{"formula": "Y2CuGa2Ge", "sg": "P-6m2", "xc": "r2SCAN", "ρλ along the worst axis [×10⁻¹⁶ Ω m²]": 41.6}
{"formula": "Sr2YMnO5", "sg": "Cmc2_1", "xc": "r2SCAN+U", "maximum spin moment within an atomic sphere [μ_B]": 3.26, "energy of the lowest competing magnetic order relative to the lowest altermagnetic order [meV per magnetic atom]": -24}